Compound; Theory; Theoretical energy gap [eV]
CsCl-type MgLi; WC; 0.00